Simulation summary

According to PBEsol ΔSCF on r2SCAN+rVV10 geometries, an N atom (in C12H33HfN4; bonded to H, 2 C and Hf) of reacted Hf(NEtMe)4 (turned into C12H33HfN4 (with H from the slab, on O)) on Si3N4(0001) (β phase, OH: 6.0 nm⁻², NH: 6.0 nm⁻²) (surface coverage 0.67 nm⁻²) (remark: its lab check passed, but had no case like this; the surface is metastable, as it has a lower form; other products may be lower) has a N 1s BE (vs. E_vac of the adsorbate-free surface, one-point calibration to experiment) of 405.54 eV and a N 1s relative binding energy (substrate line set to zero) of 2.62 eV.
According to DD-PBE0 on r2SCAN geometries, an extra Zr atom in hydrogenated amorphous silicon nitride (SiN:H) with 20% H (charge 0, mean over cells) (remark: not checked against measurements; the glass is a bond-switching model; a lower path may be missing; a saddle is unconfirmed; the guest binds to a flaw of the glass in some cells) has an E_m for migration 10 Å away from the lowest-energy site of 5.25 eV.
According to RPBE//r2SCAN+rVV10, the reaction SiH3(g) + H* → SiH4(g) (abstraction by a radical) at a surface Sn atom next to Ge on Ge(001)-(2×1):H (in-plane supercell area 2.56 nm²) (remark: r2SCAN+rVV10 missed its lab check on barriers; no saddle was found) has a ΔE‡_overall, largest rise from any state to a subsequent one, desorption step included of 0.00 eV.
According to a collision-limit estimate on PBE0-D3(BJ), the gas-phase reaction [In(OMe)]2 → 2 In(OMe) (remark: not checked against measurements) has a log10 of the upper-bound first-order rate constant (s⁻¹) in the high-pressure limit at 200 °C of 2.0.
At the transition-state theory on r2SCAN+rVV10 level, the reaction Ge-O-H* + Ti(OMe)4 → Ge-O-Ti(OMe)3* + MeOH (next cycle's ligand exchange; following O-H* + GeCl4 → O-GeCl3* + HCl and then O-GeCl3* + H2O → O-GeCl2(OH)* + HCl and then O-GeCl2(OH)* + H2O → O-GeCl(OH)2* + HCl and then O-GeCl(OH)2* + H2O → O-Ge(OH)3* + HCl; the grafted Ge is bonded to one O of the surface) on (101)-oriented alpha-cristobalite SiO2 with a silanol number of 4.9 OH/nm2 (all single silanols) (A_cell = 1.63 nm²) (remark: this method missed its lab check on barriers; the products lie above the transition state) shows a lg(k/s⁻¹) for passage over the barrier from the adsorbed state at 100 °C of 5.5, a lg(k/s⁻¹) for passage over the barrier from the adsorbed state at 200 °C of 6.9, a lg(k/s⁻¹) for passage over the barrier from the adsorbed state at 300 °C of 7.8 and a lg(k/s⁻¹) for passage over the barrier from the adsorbed state at 400 °C of 8.4.
According to r2SCAN-D4//ωB97X-D3(BJ), the reactant complex of the gas-phase insertion Ni(tmeda)Cl2 + SiF2 → Ni(SiClF2)(tmeda)Cl (triplet; tmeda: tetramethylethylenediamine) (remark: not checked against measurements) has a ΔH_298 with respect to the isolated reactants of -119.1 kJ/mol.
At the ωB97X-D3(BJ) level, gaseous Te(tBu)Cl⁻ (doublet, anion of: (tert-butyl)chlorotellurium) shows a Te–C distance (center to ligand) of 2.166 angstrom, a Te–Cl distance of 2.925 angstrom and a C-Te-Cl bond angle of 87 deg.
At the DFT-r2SCAN level, vacancy-mediated migration of Pt in AlTi2C (P63/mmc, hexagonal) (occupying the Al lattice site, associated with a missing Al atom) (remark: this method missed its lab check) shows an E_a for diffusion at constant c_v of 0.67 eV.
At the DFT-r2SCAN level, I bound to the Ni vacancy in Al3Ni2 (P-3m1, trigonal) (I coordination: 4 Ni + 5 Al, one Al shifted from Al site to Ni site, includes vacancy creation, I source: HI (H2 evolved), reference for removed Ni: pure element) (remark: not checked against measurements) shows a heat of solution without zero-point correction of 5.31 eV and a zero-point-corrected energy of solution ΔE_sol of 5.33 eV.
According to DFT-HSE06, In on Hf's site near the interface of amorphous HfO2 on amorphous InGa3Zn2O8 (0.6 Å into the amorphous HfO2 from interface 2, at a site bonded to 6 O) (remark: one site in one model) has a total spin magnetic moment (q = +1) of 0.00 Bohr magnetons, a shortest bond length of the In atom, to O, charge state +1 of 2.029 angstrom and a q_IAO(In), charge state +1 of 1.16 e.
According to r2SCAN+rVV10//rev-vdW-DF2, Ti(C6H6)2/C54-TiSi2(131) (Si/Ti-terminated, axis convention a < b < c) (remark: the same calculation in rev-vdW-DF2 missed its lab check) has an E_ads (negative if bound) of -1.49 eV and a ΔE_f (vs. Ti(s), CH4(g), H2(g)) of 12.83 eV.
According to DFT-r2SCAN, Al3Ni (Pnma, orthorhombic) (cementite-type structure, axes c < a < b, in tension along [010], other stresses relaxed) (remark: not checked against measurements; in r2SCAN an instability sets in before the peak) has an engineering strain corresponding to the ideal tensile strength of 13.5 %.
At the PBE0-D3(BJ)/SMD//B3LYP-D4 level, the reaction of H3O⁺(aq) with the ZrO2 model cluster Zr(OH)3-OZr(OH)3 that hydrolyzes the Zr–O bond (1 extra explicit H2O, 1 M etchant, hydrolysis) (remark: this method missed its lab check; includes the metal's uptake of water; the metal may hold too few waters; with so few waters the separated reactants lie too high, so the etchant seems too reactive; forms with a further bridge, which can be much lower, were left out) shows a transition-state Gibbs energy with respect to the separated reactants (Zr–O scission, 25 °C) of -15.4 kJ/mol and a Gibbs free energy change from the separated reactants to the product complex at 25 °C of -21.4 kJ/mol.
At the RPBE on r2SCAN geometries level, Bi migration by the vacancy mechanism in V2N (P-31m) (on V's site, paired with a vacancy of V, rich limits set by the pure elements or spontaneous vacancies, ignoring other compounds) (remark: the same calculation in r2SCAN missed its lab check; diffusion in real samples may be far faster) shows an E_a for diffusion, equilibrium c_v, V-rich of 3.20 eV and an E_a for diffusion, equilibrium c_v, N-rich of 1.93 eV.
According to ωB97X-D3(BJ), the transition state of the gas-phase ligand metathesis of InCl3 with SiH2I2 yielding InCl2I and SiH2ClI (singlet pathway) has an interatomic distance R(Si-Cl) of the incipient bond of 2.34 angstrom and a MBO of the forming Si–Cl bond of 0.67.
At the DFT-r2SCAN level, B_Ru substitutional defect in amorphous Ru50Zr50 (unweighted average over sites) (remark: not checked against measurements; a learned potential made the glass; only 1 site gave a value; sites were chosen for an easy hop of the host's atom) shows a defect-pair binding energy with a neighbouring V_Ru (positive: attractive, negative: repulsive) of -0.36 eV.
According to r2SCAN on HSE06 geometries, C-site B complexed with F in an interstitial position in 4H-SiC (4H polytype, charge -1, spin 1/2, on the quasi-cubic site of C, about Cs symmetry, nucleus: Si with 3 C at 1.88 to 1.90 Å and 1 B at 1.91 Å, 1.91 Å from the atom with the most spin) (remark: this charge is never the stable one; the isotropic part lacks core polarization) has an isotropic ²⁹Si hyperfine parameter A_iso of -24.4 MHz and an axial component b of the ²⁹Si hyperfine tensor (A∥ = a + 2b) of -9.86 MHz.
At the DFT (LDA) level, polar orthorhombic (Pca21) Hf0.5Zr0.5O2 with Ce on 12.5% of the cation sites ((111) film, in-plane biaxial strain -2%, a single quasi-random Hf14Zr14Ce4O64 configuration, best (lowest) unconstrained path found for reversing P in 32 f.u.) (remark: not checked against measurements) shows a polarisation switching barrier of 9.0 meV per formula unit.
According to RPBE on r2SCAN+rVV10 geometries, a shorted capacitor of wurtzite Al0.67Sc0.33N (0001) between Mo(110) electrodes (8 cation planes thick, ordered alloy with zigzag chains of the rarer cation, at -2% biaxial strain, bcc Mo strained to fit the film, abrupt single-domain model) (remark: the same calculation in r2SCAN+rVV10 missed its lab check; the electrode is strained by up to 6.3%; includes any change in the interface's bonding) has a ΔΦ_B for electrons (P away from electrode − P toward electrode) of -0.61 eV.
At the r2SCAN+rVV10//rev-vdW-DF2 level, the reaction Mo((CH3)3CN)2Cl2* → Mo(CH3C(CH2)(CH3)N)((CH3)3CN)Cl2* + H* on Mo(110) precovered with 14.3 Zn per nm² (1.75 nm² cell) (remark: the same calculation in rev-vdW-DF2 missed its lab check on clean surfaces' barriers) shows a transition-state energy referenced to the vapour-phase reactant of -0.24 eV.
According to HSE06 on r2SCAN geometries, molybdenum interstitial in amorphous Al3O3N (charge: 0, configurational average over supercells) (remark: not checked against measurements; a learned potential made the glass; an electronic state is unsure) has an E_m for migration 10 Å away from the lowest-energy site of 3.45 eV.
At the RPBE level, 2-atom manganese cluster on the (111) surface of silver (most stable configuration found, no reaction with the surface) (remark: the same calculation in r2SCAN+rVV10 missed its lab check; its magnetic state differs between methods) shows an energy gain per atom on clustering of isolated adatoms (positive if clustering is favorable) of 0.17 eV, an energy to remove one atom from the cluster as an isolated adatom of 0.33 eV and a cluster binding energy per atom with respect to atoms in vacuum (> 0 if bound) of 1.57 eV.
At the detailed balance with unit sticking on optB88-vdW//rev-vdW-DF2 level, cyclo[CH(CH3)CH2CH2CH2CH2] adsorbed on Si-terminated HfSi(210) (axes b < c < a) (remark: the same calculation in rev-vdW-DF2 missed its lab check on binding energies) shows a log₁₀ of the desorption rate coefficient in s⁻¹ at 200 °C of 9.0, a log₁₀ of the desorption rate coefficient in s⁻¹ at 300 °C of 10.3 and a log₁₀ of the desorption rate coefficient in s⁻¹ at 400 °C of 11.2.
According to r2SCAN molecular dynamics, the recoil ejection of H from the surface of (100)-oriented Si0.5Ge0.5 (2×1 surface reconstruction, termination of 1 H/dimer atom) (θ = 50° from the outward normal, φ random over open azimuths, highest atom H bound to the surface by 1 H-Ge bond, E_R = 4.046 eV, 1.22 nm² cell, T = 0 K, one trajectory) has a ΔE_pot at 3.5 fs of 1.55 eV, a ΔE_pot at 10.19 fs of 2.91 eV, a ΔE_pot at 22.13 fs of 3.12 eV, a ΔE_pot at 38.02 fs of 3.16 eV and a ΔE_pot at 56.94 fs of 3.17 eV.